First-principles data

Task: estimate the DFT (r2SCAN) result for GePb9 (R3m, No. 160) (remark: doubtful).
Answer: density of states within about 0.2 eV of the Fermi energy 0.270 states/eV per atom